compound & space group & case & theory & result \\
\hline
orthorhombic CoSbS$_{3}$ & Pnma, no. 62 & 300 K & r²SCAN & median speed (heat carriers along the best direction) 2.3 km/s; median lifetime (heat carriers along the best direction) 5.2 ps \\
rhombohedral nickel bromide & R-3m, no. 166 & 300 K & r²SCAN+U+rVV10 & median speed (heat carriers along the best direction) 1.8 km/s; median lifetime (heat carriers along the best direction) 8.8 ps \\
orthorhombic potassium nickel sulfide (K$_{2}$Ni$_{3}$S$_{4}$) & Fddd, no. 70 & 300 K & r²SCAN & median speed (heat carriers along the best direction) 1.8 km/s; median lifetime (heat carriers along the best direction) 4.0 ps \\
monoclinic lithium chromium bromide (LiCrBr$_{4}$) & P2/m, no. 10 & 300 K & r²SCAN+U+rVV10 & median speed (heat carriers along the best direction) 1.7 km/s; median lifetime (heat carriers along the best direction) 6.5 ps \\
orthorhombic barium thioaluminate & Cccm, no. 66 & 300 K & r²SCAN+rVV10 & median speed (heat carriers along the worst direction) 2.0 km/s; median lifetime (heat carriers along the worst direction) 19 ps \\
orthorhombic Y$_{2}$Se$_{2}$S & Immm, no. 71 & 300 K & r²SCAN+rVV10 & median speed (heat carriers along the worst direction) 1.8 km/s; median lifetime (heat carriers along the worst direction) 34 ps \\
orthorhombic bismuth vanadate & - & 300 K & r²SCAN & median speed (heat carriers along the worst direction) 1.1 km/s; median lifetime (heat carriers along the worst direction) 0.81 ps \\
tetragonal CaB$_{2}$C$_{2}$ & I4/mcm, no. 140 & 600 K & r²SCAN & median speed (heat carriers along the worst direction) 3.6 km/s; median lifetime (heat carriers along the worst direction) 3.5 ps \\